Computed values

r²SCAN+U predicts that perovskite NaVF3 has a rigidity modulus of 31.3 GPa, an elastic modulus of 82.1 GPa, a Poisson's coefficient ν of 0.31, a ρ of 3.57 g/cm^3, a bulk modulus B of 71.7 GPa and a universal anisotropy index A^U of 0.66.
DFT-r2SCAN gives Ta3Cr8Si8 (space group Pnma) a net magnetic moment μ of 0.00 μ_B/atom.
r²SCAN+rVV10 predicts that C16H16CdO10S (space group C2) has a conduction-band density-of-states effective mass of 11 m_0, a CB effective density of states at 300 K of 9.3e+20 per cm³, an energy separation between the two lowest conduction bands of 0.12 eV, an effective mass of a hole (m*_h) of 12 m_0, a DOS effective mass m*_DOS (holes) of 12 m_0 and a valence band effective density of states N_v at 300 K of 1e+21 per cm³.
DFT-r2SCAN gives the calcium iron germanide CaFe6Ge6 (space group P6/mmm) an optical dielectric constant (real part, 633 nm) of 5.9 and an imaginary part of the dielectric function at 633 nm of 21.